{"compound": "ordered GaTe0.5S0.5", "space_group": "C2/m", "method": "r2SCAN+D3(BJ)", "directionally averaged hole effective mass (harmonic mean) [mₑ]": 0.342}